Relaxed structures from a DFT study of these cases:
- Pt on Si's site with added H near the interface of SiO2 on Si(001) (model 3)
- Pt on Si's site near the interface of SiO2 on Si(001) (model 3)

They can include metastable forms and reference structures, such as a clean host or a free molecule. Learned potentials proposed many of the starting structures, and made any amorphous part.

A periodic cell (H6O69PtSi132, charge +1, net moment 1 μB), relaxed in HSE06:
208
Lattice="10.8886 0 0 0 10.8886 0 0.5359 0.1607 30.0152" pbc="T T T"
O 2.828 8.17 0.186
O 8.325 2.693 0.281
Si 4.412 4.105 0.64
Si 1.673 7.08 0.626
Si 3.944 9.294 0.65
Si 1.297 1.258 0.731
Si 7.254 1.549 0.789
Si 7.47 7.358 0.799
Si 9.155 9.086 0.761
Si 9.443 3.757 0.856
Si 2.837 5.398 1.869
Si 8.332 5.497 1.998
Si 0.1 8.185 1.983
Si 5.59 8.188 1.962
Si 2.832 10.892 1.993
Si 5.677 2.753 2.064
Si 8.306 10.826 2.109
Si 0.058 2.595 2.189
Si 4.234 1.365 3.337
Si 1.502 4.066 3.329
Si 4.233 6.743 3.279
Si 6.986 4.136 3.415
Si 9.727 6.77 3.392
Si 1.462 9.539 3.365
Si 6.852 9.545 3.419
Si 9.641 1.242 3.527
Si 2.86 8.127 4.648
Si 2.863 2.716 4.699
Si 0.176 5.409 4.743
Si 5.561 5.443 4.733
Si 8.287 8.145 4.696
Si 8.301 2.708 4.766
Si 0.149 10.821 4.825
Si 5.539 10.908 4.77
Si 1.512 1.351 6.09
Si 6.924 1.362 6.116
Si 9.694 4.048 6.097
Si 4.208 4.072 6.086
Si 1.526 6.79 6.074
Si 6.939 6.793 6.079
Si 4.184 9.493 6.063
Si 9.636 9.469 6.116
Si 5.569 2.724 7.447
Si 8.308 5.412 7.418
Si 0.135 8.119 7.439
Si 5.562 8.148 7.426
Si 2.843 10.857 7.433
Si 0.15 2.688 7.464
Si 2.857 5.433 7.46
Si 8.292 10.865 7.458
Si 4.207 1.346 8.766
Si 9.664 1.334 8.82
Si 1.503 4.053 8.821
Si 6.951 4.069 8.795
Si 9.672 6.747 8.786
Si 4.221 6.797 8.82
Si 1.479 9.5 8.792
Si 6.917 9.493 8.796
Si 8.299 8.103 10.116
Si 5.539 10.875 10.113
Si 2.889 2.696 10.158
Si 8.289 2.703 10.17
Si 5.6 5.423 10.155
Si 11.013 5.402 10.17
Si 2.838 8.162 10.17
Si 11.024 10.851 10.167
Si 1.524 1.336 11.494
Si 6.9 1.317 11.477
Si 4.281 4.055 11.528
Si 1.509 6.742 11.514
Si 6.932 6.779 11.534
Si 9.64 9.449 11.467
Si 4.185 9.572 11.508
Si 9.642 4.052 11.556
Si 11.072 2.699 12.832
Si 10.966 8.062 12.821
Si 5.577 8.215 12.799
Si 8.222 10.786 12.772
Si 5.619 2.669 12.919
Si 2.93 5.419 12.872
Si 2.863 10.928 12.926
Si 8.292 5.433 12.963
Si 9.596 1.293 13.988
Si 1.441 9.439 14.088
Si 1.562 4.053 14.199
Si 4.285 6.873 14.175
Si 6.884 9.509 14.24
Pt 6.844 4.185 14.318
Si 9.648 6.792 14.343
Si 4.214 1.408 14.375
Si 8.327 2.677 15.384
Si 10.881 10.751 15.374
Si 2.813 8.171 15.511
Si 11.104 5.389 15.556
Si 8.246 8.197 15.643
Si 3.035 2.992 15.735
Si 5.824 5.853 15.696
Si 5.569 10.881 15.652
O 1.035 0.894 16.087
Si 10.042 3.655 16.681
Si 4.23 4.639 16.844
Si 7.235 1.166 16.872
Si 1.784 6.56 16.873
Si 3.992 9.631 16.88
Si 9.388 9.774 16.881
Si 0.777 2.035 17.21
O 2.284 2.652 17.203
Si 6.919 7.201 17.316
O 3.027 5.626 17.382
O 8.354 10.96 17.368
H 3.065 10.581 17.552
H 9.573 4.045 18.021
O 6.772 2.056 18.147
O 5.015 4.032 18.125
O 1.055 7.218 18.163
O 9.979 9.006 18.196
Si 5.359 8.59 18.42
O 11.146 1.288 18.537
Si 6.312 3.43 18.868
O 7.541 4.494 18.905
O 9.557 6.459 18.944
Si 10.613 7.699 18.934
Si 7.989 6.045 19.163
O 5.949 9.883 19.247
O 4.775 7.556 19.551
Si 10.906 1.282 20.138
O 5.845 3.103 20.355
O 11.053 8.166 20.409
O 9.325 1.228 20.527
O 0.679 2.639 20.666
O 7.739 6.327 20.746
Si 5.641 10.437 20.748
O 0.689 10.806 20.709
O 4.637 0.806 20.783
O 3.262 3.001 21.001
Si 4.71 2.36 21.231
Si 4.579 7.69 21.165
O 1.595 4.993 21.42
Si 10.93 9.469 21.363
O 7.036 10.931 21.358
O 3.058 7.278 21.499
Si 8.594 0.274 21.63
Si 1.79 3.375 21.57
O 4.938 9.222 21.561
O 9.347 9.733 21.592
O 5.546 6.709 21.99
Si 7.031 6.12 22.2
Si 2.336 6.099 22.339
O 6.979 4.563 22.648
O 5.214 2.54 22.754
O 0.77 9.197 22.763
O 8.749 0.936 23.082
O 1.536 2.83 23.062
O 3.47 5.27 23.137
O 1.346 6.74 23.429
O 7.753 6.958 23.377
Si 6.202 3.5 23.606
H 1.966 3.241 23.816
Si 0.673 8.109 23.952
O 10.037 7.785 24.287
O 7.204 2.553 24.438
Si 8.085 1.199 24.522
O 5.326 4.343 24.672
Si 3.914 5.113 24.672
Si 8.609 7.23 24.725
O 7.176 10.802 24.948
O 2.735 4.203 25.322
O 1.393 8.684 25.256
O 4.052 6.558 25.357
O 9.307 1.439 25.547
O 8.765 5.83 25.539
O 7.954 8.367 25.679
O 5.439 8.813 25.751
Si 6.879 9.55 25.942
H 2.866 10.627 25.921
O 0.759 2.672 26.177
Si 4.539 7.649 26.448
Si 2.16 9.456 26.449
Si 2.033 3.555 26.625
Si 10.155 2.229 26.662
O 9.368 3.611 27.003
Si 8.983 5.19 27.009
O 3.239 8.391 27.065
O 3.127 2.615 27.346
O 5.31 4.133 27.44
O 6.921 10.171 27.444
O 1.622 4.76 27.607
O 5.386 6.817 27.562
O 1.091 9.952 27.562
O 10.188 6.019 27.736
O 5.369 1.431 27.777
O 7.606 5.368 27.828
O 10.349 1.177 27.889
Si 4.573 2.811 28.03
Si 6.027 5.434 28.112
Si 6.152 0.216 28.516
Si 0.584 5.507 28.584
Si 11.024 10.757 28.583
O 9.927 9.729 29.206
O 1.395 6.693 29.322
O 5.109 10.175 29.338
H 7.722 7.267 29.386
O 7.215 0.909 29.508
O 4.406 3.116 29.614
O 10.919 4.436 29.65
O 5.782 5.339 29.721
H 2.392 2.356 29.774
O 0.959 0.33 29.892

A periodic cell (H6O69PtSi132), relaxed in HSE06:
208
Lattice="10.8886 0 0 0 10.8886 0 0.5359 0.1607 30.0152" pbc="T T T"
O 2.856 8.166 0.167
O 8.356 2.689 0.266
Si 4.438 4.103 0.639
Si 1.7 7.08 0.619
Si 3.968 9.289 0.649
Si 1.326 1.248 0.725
Si 7.285 1.547 0.781
Si 7.499 7.352 0.796
Si 9.182 9.081 0.76
Si 9.47 3.754 0.852
Si 2.866 5.399 1.859
Si 8.363 5.491 1.994
Si 0.133 8.184 1.976
Si 5.619 8.184 1.956
Si 2.86 10.886 1.99
Si 5.711 2.75 2.052
Si 8.338 10.826 2.1
Si 0.092 2.592 2.178
Si 4.274 1.356 3.322
Si 1.541 4.062 3.317
Si 4.267 6.737 3.274
Si 7.019 4.125 3.409
Si 9.765 6.763 3.38
Si 1.495 9.533 3.364
Si 6.889 9.54 3.409
Si 9.678 1.238 3.519
Si 2.896 8.121 4.644
Si 2.914 2.716 4.678
Si 0.217 5.404 4.729
Si 5.598 5.433 4.725
Si 8.329 8.139 4.682
Si 8.338 2.701 4.76
Si 0.189 10.821 4.822
Si 5.58 10.903 4.757
Si 6.966 1.348 6.11
Si 1.567 1.359 6.065
Si 9.736 4.046 6.08
Si 4.254 4.059 6.084
Si 1.566 6.778 6.069
Si 6.985 6.782 6.059
Si 4.23 9.487 6.051
Si 9.676 9.46 6.107
Si 0.204 2.692 7.433
Si 5.629 2.717 7.449
Si 8.361 5.415 7.406
Si 0.175 8.111 7.432
Si 5.611 8.132 7.403
Si 2.901 10.872 7.408
Si 2.894 5.414 7.452
Si 8.33 10.846 7.454
Si 1.532 9.515 8.748
Si 4.265 1.34 8.766
Si 9.73 1.326 8.774
Si 1.524 4.056 8.822
Si 7.031 4.06 8.789
Si 9.711 6.749 8.795
Si 4.274 6.776 8.794
Si 6.959 9.455 8.793
Si 2.92 2.692 10.135
Si 8.417 2.705 10.142
Si 5.66 5.408 10.132
Si 2.896 8.179 10.103
Si 11.066 10.84 10.13
Si 5.61 10.855 10.101
Si 11.044 5.411 10.192
Si 8.325 8.073 10.153
Si 7.028 1.297 11.392
Si 1.564 1.307 11.463
Si 4.323 4.042 11.478
Si 1.543 6.832 11.465
Si 4.234 9.541 11.483
Si 9.689 9.457 11.46
Si 9.698 4.069 11.613
Si 6.984 6.705 11.577
Si 3.024 5.545 12.748
Si 5.698 2.584 12.773
Si 0.325 2.719 12.838
Si 10.983 8.086 12.843
Si 5.638 8.203 12.792
Si 8.346 10.835 12.781
Si 2.84 10.837 12.889
Si 8.201 5.248 13.079
Si 9.662 1.411 14.04
Si 4.32 1.293 14.132
Si 1.825 4.12 14.094
Si 4.285 6.949 14.214
Si 1.408 9.479 14.178
Si 6.966 9.511 14.193
Si 9.657 6.71 14.253
Pt 6.464 4.153 14.377
Si 3.935 3.392 15.103
Si 8.259 2.809 15.299
Si 0.308 5.36 15.433
Si 10.983 10.942 15.48
Si 2.802 8.188 15.56
Si 8.284 8.154 15.602
Si 5.613 10.875 15.566
Si 5.927 5.964 15.663
O 1.155 1.088 16.232
Si 10.03 3.727 16.6
Si 7.227 1.237 16.769
Si 1.729 6.53 16.854
Si 4.017 9.7 16.85
Si 9.389 9.834 16.871
O 8.31 0.109 17.309
Si 3.389 3.924 17.295
Si 0.793 2.221 17.352
O 2.857 5.471 17.402
Si 6.857 7.27 17.366
H 3.11 10.691 17.489
O 2.183 2.945 17.832
H 9.554 4.284 17.88
O 6.668 2.084 18.049
O 0.96 7.209 18.12
O 4.755 3.922 18.181
O 9.905 9.033 18.207
Si 5.329 8.674 18.441
O 11.004 1.38 18.566
Si 6.152 3.406 18.818
O 7.332 4.531 18.838
O 9.467 6.461 18.922
Si 10.53 7.695 18.901
Si 7.895 6.043 19.136
O 5.93 9.922 19.326
O 4.723 7.611 19.547
Si 10.815 1.29 20.159
O 5.799 3.033 20.338
O 10.981 8.141 20.387
O 9.24 1.223 20.57
O 7.71 6.286 20.739
O 0.603 10.79 20.672
O 0.61 2.606 20.762
Si 5.592 10.431 20.828
O 4.562 0.777 20.873
O 3.217 2.993 21.026
Si 4.542 7.681 21.161
Si 4.665 2.345 21.253
Si 10.864 9.447 21.332
O 1.548 4.967 21.459
O 3.024 7.248 21.489
O 6.97 10.933 21.479
Si 1.747 3.349 21.616
O 4.897 9.197 21.62
O 9.284 9.709 21.599
Si 8.543 0.256 21.675
O 5.514 6.682 21.967
Si 7.002 6.101 22.186
Si 2.308 6.082 22.348
O 6.963 4.546 22.644
O 0.736 9.182 22.721
O 5.18 2.55 22.77
O 8.768 0.905 23.126
O 1.536 2.82 23.121
O 3.453 5.262 23.142
O 1.332 6.74 23.443
O 7.719 6.942 23.369
Si 6.188 3.495 23.609
H 1.992 3.241 23.855
Si 0.648 8.117 23.928
O 10.01 7.792 24.258
O 7.193 2.544 24.436
Si 8.078 1.195 24.546
O 5.327 4.353 24.676
Si 3.91 5.112 24.671
Si 8.59 7.222 24.705
O 7.161 10.803 24.966
O 1.361 8.712 25.228
O 2.74 4.194 25.327
O 4.044 6.56 25.35
O 8.777 5.829 25.523
O 9.29 1.446 25.581
O 7.935 8.354 25.667
O 5.425 8.817 25.761
Si 6.87 9.542 25.949
H 2.867 10.624 25.892
O 0.761 2.67 26.194
Si 4.522 7.648 26.447
Si 2.145 9.464 26.423
Si 2.04 3.55 26.633
Si 10.154 2.236 26.682
O 9.372 3.624 27.009
Si 8.992 5.204 27.002
O 3.211 8.387 27.043
O 3.14 2.614 27.347
O 5.324 4.131 27.432
O 1.085 9.974 27.535
O 6.932 10.156 27.451
O 1.635 4.767 27.601
O 5.366 6.815 27.56
O 10.201 6.029 27.725
O 5.386 1.429 27.768
O 7.608 5.394 27.804
O 10.35 1.189 27.91
Si 4.59 2.808 28.028
Si 6.031 5.438 28.105
Si 6.169 0.216 28.517
Si 0.597 5.516 28.579
Si 11.033 10.761 28.585
O 9.944 9.723 29.198
O 1.412 6.7 29.311
O 5.124 10.181 29.336
H 7.756 7.263 29.38
O 7.24 0.913 29.494
O 4.429 3.115 29.609
O 10.932 4.439 29.635
O 5.803 5.337 29.712
H 2.418 2.334 29.755
O 0.984 0.319 29.886

A periodic cell (H6O69PtSi132), relaxed in HSE06:
208
Lattice="10.8886 0 0 0 10.8886 0 0.5359 0.1607 30.0152" pbc="T T T"
O 2.83 8.158 0.183
O 8.328 2.68 0.279
Si 4.411 4.101 0.647
Si 1.676 7.069 0.633
Si 1.297 1.245 0.737
Si 3.945 9.283 0.654
Si 7.254 1.539 0.793
Si 7.471 7.346 0.802
Si 9.154 9.077 0.761
Si 9.445 3.744 0.859
Si 2.837 5.388 1.877
Si 8.333 5.483 2
Si 0.1 8.173 1.984
Si 5.59 8.174 1.965
Si 2.83 10.877 1.997
Si 5.675 2.74 2.064
Si 8.304 10.814 2.111
Si 0.058 2.581 2.193
Si 4.235 1.349 3.34
Si 1.504 4.051 3.336
Si 4.236 6.729 3.286
Si 6.987 4.117 3.416
Si 9.729 6.755 3.394
Si 1.462 9.522 3.37
Si 6.853 9.529 3.424
Si 9.641 1.226 3.53
Si 2.865 2.698 4.704
Si 0.175 5.392 4.747
Si 5.562 5.419 4.735
Si 2.859 8.109 4.654
Si 8.288 8.126 4.7
Si 8.299 2.689 4.77
Si 0.148 10.803 4.828
Si 5.54 10.89 4.773
Si 1.511 1.332 6.092
Si 6.925 1.341 6.122
Si 9.693 4.028 6.1
Si 4.209 4.051 6.094
Si 1.527 6.769 6.082
Si 6.943 6.765 6.078
Si 9.637 9.448 6.122
Si 4.185 9.473 6.066
Si 8.31 5.389 7.426
Si 0.134 8.096 7.447
Si 5.563 8.114 7.419
Si 2.843 10.837 7.434
Si 0.148 2.668 7.464
Si 5.57 2.701 7.456
Si 2.854 5.41 7.468
Si 8.291 10.84 7.464
Si 4.205 1.319 8.77
Si 9.663 1.314 8.823
Si 1.495 4.03 8.826
Si 6.954 4.046 8.806
Si 9.677 6.722 8.799
Si 4.223 6.772 8.826
Si 6.917 9.449 8.788
Si 1.481 9.479 8.796
Si 8.295 8.07 10.128
Si 5.538 10.822 10.092
Si 2.89 2.681 10.158
Si 8.289 2.674 10.178
Si 5.597 5.398 10.166
Si 11.01 5.372 10.189
Si 2.838 8.138 10.174
Si 11.025 10.83 10.167
Si 6.884 1.258 11.442
Si 1.526 1.318 11.493
Si 4.293 4.009 11.533
Si 1.521 6.715 11.526
Si 9.646 9.422 11.467
Si 4.184 9.545 11.514
Si 9.62 4.04 11.579
Si 6.935 6.746 11.555
Si 11.072 2.683 12.827
Si 10.97 8.04 12.824
Si 5.575 8.188 12.81
Si 8.23 10.768 12.757
Si 5.682 2.63 12.889
Si 2.965 5.402 12.879
Si 2.865 10.916 12.928
Si 8.253 5.383 13.014
Si 9.574 1.3 13.986
Si 1.434 9.432 14.087
Si 1.566 4.051 14.186
Si 4.315 6.852 14.222
Si 6.884 9.504 14.232
Si 4.228 1.412 14.34
Pt 6.734 4.194 14.325
Si 9.635 6.776 14.332
Si 8.283 2.713 15.326
Si 10.877 10.762 15.351
Si 11.105 5.389 15.547
Si 2.814 8.171 15.497
Si 8.248 8.201 15.639
Si 5.568 10.887 15.636
Si 3.056 3.01 15.717
Si 5.909 5.876 15.757
O 1.034 0.895 16.079
Si 10.014 3.65 16.642
Si 7.24 1.192 16.837
Si 4.258 4.668 16.837
Si 1.787 6.563 16.859
Si 3.988 9.642 16.865
Si 9.388 9.792 16.856
Si 0.774 2.056 17.178
O 2.284 2.667 17.178
O 8.358 0.096 17.345
O 3.03 5.632 17.377
Si 6.914 7.271 17.355
H 3.058 10.6 17.522
H 9.56 4.05 17.986
O 6.783 2.083 18.123
O 4.99 4.035 18.147
O 1.055 7.226 18.153
O 9.977 9.025 18.181
Si 5.358 8.64 18.427
O 11.156 1.325 18.528
Si 6.311 3.447 18.852
O 7.527 4.526 18.908
O 9.56 6.474 18.948
Si 10.612 7.715 18.911
Si 7.984 6.078 19.157
O 5.923 9.94 19.267
O 4.773 7.605 19.568
Si 10.908 1.312 20.12
O 5.865 3.094 20.349
O 11.052 8.189 20.392
O 9.328 1.262 20.525
O 0.682 2.664 20.669
O 0.683 10.833 20.701
O 4.611 0.826 20.83
O 7.754 6.346 20.754
Si 5.631 10.471 20.77
O 3.271 3.048 20.989
Si 4.712 2.391 21.226
Si 4.591 7.722 21.177
Si 10.92 9.491 21.339
O 1.596 5.022 21.425
O 7.029 10.98 21.37
O 3.07 7.309 21.522
Si 8.593 0.305 21.619
Si 1.797 3.403 21.56
O 4.957 9.247 21.597
O 9.336 9.758 21.57
O 5.554 6.729 22
Si 7.043 6.142 22.198
Si 2.341 6.125 22.343
O 6.992 4.586 22.659
O 0.751 9.216 22.748
O 5.203 2.583 22.755
O 8.76 0.947 23.083
O 1.553 2.851 23.054
O 3.468 5.287 23.144
O 1.346 6.763 23.432
O 7.767 6.976 23.381
Si 6.205 3.525 23.605
H 1.99 3.263 23.804
Si 0.676 8.138 23.943
O 10.048 7.809 24.311
O 7.2 2.562 24.433
Si 8.082 1.208 24.515
O 5.336 4.368 24.679
Si 3.916 5.123 24.675
Si 8.617 7.244 24.73
O 7.172 10.81 24.943
O 1.413 8.725 25.234
O 2.742 4.202 25.323
O 4.041 6.565 25.368
O 8.775 5.844 25.543
O 9.297 1.445 25.551
O 7.954 8.377 25.685
O 5.438 8.816 25.752
Si 6.876 9.558 25.94
H 2.877 10.654 25.948
O 0.756 2.67 26.172
Si 2.163 9.475 26.449
Si 4.535 7.656 26.454
Si 2.03 3.555 26.62
Si 10.152 2.231 26.662
O 9.37 3.618 27
Si 8.982 5.196 27.011
O 3.236 8.404 27.067
O 3.12 2.615 27.346
O 5.301 4.134 27.44
O 6.915 10.178 27.441
O 1.611 4.761 27.596
O 5.38 6.82 27.567
O 1.08 9.954 27.554
O 5.359 1.43 27.782
O 7.598 5.367 27.818
O 10.181 6.021 27.751
O 10.345 1.179 27.888
Si 4.565 2.811 28.034
Si 6.02 5.433 28.115
Si 6.146 0.215 28.52
Si 0.581 5.5 28.59
Si 11.017 10.756 28.584
O 9.922 9.726 29.203
O 1.399 6.681 29.325
O 5.108 10.168 29.34
H 7.724 7.256 29.387
O 7.214 0.908 29.504
O 4.398 3.118 29.614
O 10.92 4.42 29.647
O 5.782 5.333 29.722
H 2.394 2.34 29.777
O 0.956 0.325 29.889

A periodic cell (H6O69PtSi132, charge -1, net moment 1 μB), relaxed in HSE06:
208
Lattice="10.8886 0 0 0 10.8886 0 0.5359 0.1607 30.0152" pbc="T T T"
O 2.847 8.174 0.161
O 8.348 2.695 0.261
Si 4.43 4.107 0.64
Si 1.692 7.087 0.619
Si 3.96 9.296 0.648
Si 1.319 1.259 0.726
Si 7.277 1.553 0.781
Si 7.49 7.363 0.795
Si 9.176 9.09 0.76
Si 9.459 3.762 0.852
Si 2.857 5.405 1.859
Si 8.353 5.501 1.993
Si 0.125 8.191 1.976
Si 5.61 8.193 1.957
Si 2.853 10.895 1.987
Si 5.702 2.756 2.052
Si 8.331 10.834 2.101
Si 0.081 2.601 2.178
Si 4.263 1.366 3.324
Si 1.53 4.071 3.319
Si 4.256 6.746 3.276
Si 7.006 4.138 3.406
Si 9.754 6.773 3.381
Si 1.485 9.543 3.363
Si 6.879 9.55 3.412
Si 9.667 1.25 3.522
Si 2.884 8.132 4.645
Si 2.904 2.726 4.681
Si 0.205 5.415 4.732
Si 5.586 5.442 4.728
Si 8.318 8.15 4.685
Si 5.569 0.025 4.76
Si 8.323 2.716 4.758
Si 0.178 10.831 4.823
Si 1.556 1.37 6.069
Si 6.952 1.366 6.11
Si 4.241 4.07 6.089
Si 9.719 4.058 6.081
Si 1.553 6.791 6.072
Si 6.973 6.793 6.063
Si 4.217 9.498 6.053
Si 9.665 9.472 6.111
Si 0.187 2.704 7.431
Si 8.348 5.428 7.412
Si 0.163 8.123 7.437
Si 5.598 8.145 7.406
Si 2.891 10.883 7.414
Si 5.614 2.729 7.456
Si 2.88 5.427 7.457
Si 8.317 10.866 7.451
Si 9.719 1.338 8.779
Si 4.248 1.353 8.777
Si 1.498 4.071 8.818
Si 7.015 4.073 8.795
Si 4.261 6.788 8.798
Si 9.696 6.767 8.803
Si 1.52 9.527 8.756
Si 6.944 9.482 8.786
Si 2.892 2.712 10.131
Si 8.405 2.716 10.145
Si 5.646 5.426 10.138
Si 8.305 8.107 10.143
Si 2.885 8.19 10.111
Si 5.598 10.869 10.112
Si 11.057 10.852 10.141
Si 11.023 5.419 10.198
Si 7.021 1.308 11.402
Si 1.549 1.324 11.478
Si 4.311 4.037 11.468
Si 1.536 6.833 11.468
Si 4.225 9.548 11.498
Si 9.679 9.469 11.47
Si 9.671 4.086 11.624
Si 6.99 6.732 11.564
Si 5.691 2.618 12.758
Si 3.02 5.544 12.75
Si 10.971 8.082 12.846
Si 5.627 8.2 12.804
Si 8.345 10.854 12.798
Si 0.292 2.728 12.852
Si 2.837 10.851 12.903
Si 8.141 5.268 13.064
Si 4.343 1.302 14.13
Si 9.653 1.416 14.094
Si 1.821 4.114 14.093
Si 9.641 6.691 14.244
Si 4.271 6.941 14.234
Si 1.397 9.477 14.177
Si 6.968 9.511 14.198
Pt 6.469 4.137 14.391
Si 3.97 3.413 15.071
Si 8.245 2.801 15.377
Si 0.297 5.343 15.437
Si 10.99 10.938 15.484
Si 5.901 5.938 15.641
Si 2.791 8.191 15.555
Si 8.309 8.161 15.598
Si 5.639 10.891 15.578
O 1.187 1.066 16.232
Si 10.055 3.693 16.631
Si 7.28 1.21 16.816
Si 1.738 6.511 16.846
Si 4.034 9.692 16.836
Si 9.417 9.815 16.878
Si 0.836 2.207 17.345
Si 3.418 3.908 17.265
Si 6.879 7.252 17.328
O 2.871 5.452 17.387
O 8.321 10.936 17.377
H 3.146 10.672 17.517
O 2.233 2.916 17.83
H 9.64 4.249 17.937
O 6.687 2.035 18.109
O 0.991 7.164 18.145
O 4.779 3.903 18.167
O 9.951 9.003 18.207
Si 5.354 8.649 18.411
O 11.055 1.358 18.569
Si 6.17 3.389 18.812
O 7.353 4.512 18.837
O 9.485 6.44 18.937
Si 10.556 7.665 18.903
Si 7.905 6.033 19.11
O 5.942 9.9 19.312
O 4.734 7.598 19.533
Si 10.833 1.271 20.151
O 5.798 3.058 20.345
O 10.996 8.117 20.399
O 9.253 1.2 20.554
O 7.705 6.281 20.722
O 0.616 10.774 20.684
O 0.605 2.589 20.781
Si 5.601 10.419 20.803
O 4.582 0.776 20.857
O 3.216 2.974 21.038
Si 4.547 7.678 21.14
Si 4.674 2.342 21.243
Si 10.874 9.43 21.329
O 1.552 4.955 21.459
O 3.029 7.242 21.48
O 6.979 10.912 21.469
Si 1.748 3.336 21.619
O 4.894 9.195 21.605
O 9.295 9.692 21.604
Si 8.551 0.239 21.657
O 5.513 6.684 21.965
Si 7.002 6.101 22.165
Si 2.316 6.076 22.336
O 6.966 4.548 22.641
O 0.741 9.173 22.728
O 5.185 2.542 22.768
O 8.768 0.899 23.109
O 1.538 2.823 23.132
O 3.46 5.258 23.136
O 1.343 6.729 23.44
O 7.719 6.939 23.357
Si 6.192 3.493 23.598
H 2 3.253 23.856
Si 0.651 8.102 23.925
O 10.014 7.772 24.257
O 7.201 2.546 24.428
Si 8.085 1.196 24.528
O 5.33 4.345 24.673
Si 3.918 5.113 24.663
Si 8.586 7.217 24.692
O 7.168 10.806 24.963
O 1.356 8.692 25.235
O 2.744 4.207 25.33
O 4.058 6.562 25.341
O 8.762 5.825 25.519
O 9.3 1.448 25.561
O 7.937 8.355 25.655
O 5.429 8.822 25.759
Si 6.876 9.545 25.943
H 2.864 10.61 25.882
O 0.764 2.678 26.189
Si 4.529 7.648 26.441
Si 2.143 9.452 26.421
Si 2.043 3.557 26.631
Si 10.157 2.236 26.67
O 9.37 3.621 26.999
Si 8.99 5.201 26.995
O 3.215 8.381 27.039
O 3.143 2.616 27.339
O 5.329 4.131 27.428
O 6.935 10.159 27.446
O 1.089 9.97 27.535
O 1.638 4.767 27.607
O 5.375 6.815 27.553
O 10.204 6.027 27.709
O 5.386 1.429 27.763
O 7.612 5.389 27.809
O 10.351 1.185 27.893
Si 4.591 2.81 28.025
Si 6.034 5.437 28.105
Si 6.169 0.216 28.515
Si 0.593 5.519 28.577
Si 11.033 10.763 28.581
O 9.943 9.729 29.195
O 1.405 6.706 29.307
O 5.122 10.181 29.329
H 7.747 7.278 29.378
O 7.237 0.917 29.491
O 4.426 3.119 29.603
O 10.919 4.446 29.629
O 5.797 5.34 29.709
H 2.409 2.348 29.756
O 0.984 0.332 29.875
